DFT (PBEsol) gives Ca₃InO in Pm-3m (remark: without LO-TO splitting) a highest zone-center phonon frequency of 273 cm⁻¹.
DFT-LDA gives HfTiIr₂Au₂Ga₂ in P-4m2 a density of states within about 0.2 eV of the Fermi level of 0.482 states/eV per atom.
optPBE-vdW gives CdHg4SSeTe3 in Cm a calculated band gap of 0.00 eV.
DFT (PBEsol) predicts that SrCaMgS₃ in C2/c has a volume of 22.2 Å³ per atom.
r2SCAN meta-GGA predicts that InPS in P2₁/m has a density of 4.760 g/cm³, a mean distance to the nearest neighbour of 2.504 Å, a lattice constant a of 3.981 Å, a lattice constant b of 3.689 Å, a lattice constant c of 8.485 Å and a β of the conventional cell of 95.25 °.
HSE06 hybrid DFT predicts that Zr₂InMg in P4/mmm has a lowest optical phonon at the zone centre (negative if imaginary) of 110.5 cm⁻¹.
r2SCAN+SOC predicts that HfTaW₂C₄ in Cmmm has a volume of 11.0 Å³ per atom.
HISS gives VIr in Pm-3m a calculated band gap of 0.00 eV.
DFT (PBEsol) gives silver indium selenide (AgInSe₂) in R-3m (+0.75% biaxial strain in the (11-20) plane) a density of states within about 0.2 eV of the Fermi level of 0.376 states/eV per atom, a mean Fermi velocity of 4.605 10⁵ m/s, an energy relative to the unstrained cell of 0.756 meV/atom and a mean in-plane stress, positive in tension of 0.751 GPa.
MACE-MPA-0 (machine-learned potential) predicts that LuAuO₂ in R-3m (remark: without LO-TO splitting) has a highest zone-center phonon frequency of 603 cm⁻¹.
OFR2 gives Al4N3P in P3m1 (at 9 GPa) a calculated band gap of 0.00 eV.
PBEsol+SOC gives MnTl₁₂ in Im-3 a calculated band gap of 0.00 eV.
DFT-LDA gives Pt₂CuAl₃ in P-3m1 a density of states within about 0.2 eV of the Fermi level of 0.208 states/eV per atom.
MACE-MPA-0 (machine-learned potential) gives In₂Ga₃As₃Sb₂ in R3m a lowest optical phonon at the zone centre (negative if imaginary) of 29.05 cm⁻¹.
HSE06 hybrid DFT gives Al₂PSb in R3m a calculated smallest direct gap of 1.074 eV.
DFT (PBEsol) gives CdTiTeO6 in P312 a static dielectric constant of 17.6.
HSE06 hybrid DFT predicts that ZrTiAs₂O in C2/m has a density of states within about 0.2 eV of the Fermi level of 0.142 states/eV per atom.
WC gives Mn₄RhAu₃ in I4/mmm (remark: not the ground state) a net magnetic moment of 2.06 μB per atom.
DFT (PBEsol) gives Ca2Os2Ge2C in C2/m (+1.2% shear strain between [010] and [001]) a lowest optical phonon at the zone centre (negative if imaginary) of 104.1 cm⁻¹.
r2SCAN+SOC predicts that D022 TaNi₃ in I4/mmm (-2.4% biaxial strain in the (100) plane) has a calculated band gap of 0.00 eV.
DFT (PBEsol) gives PbGeO₄ in P-42₁m (remark: without LO-TO splitting) a highest zone-center phonon frequency of 720 cm⁻¹.
rev-vdW-DF2 gives vanadium(III) oxychloride (VOCl) in Pmmn a net magnetic moment of 0.67 μB per atom.
HSE06 hybrid DFT gives WRuCoNi in Pmmm (+2% biaxial strain in the (001) plane) a calculated band gap of 0.00 eV.
DFT (PBEsol) gives HfZr₄Zn₃ in P4/mmm a lowest optical phonon at the zone centre (negative if imaginary) of 57.35 cm⁻¹, a resistivity from phonons at 300 K (in the basal plane) of 39.45 μΩ cm, a resistivity from phonons at 300 K (along c) of 65.05 μΩ cm, an electron-phonon coupling constant λ of 0.395 and an electrons' mean free path at 300 K of 4.408 nm.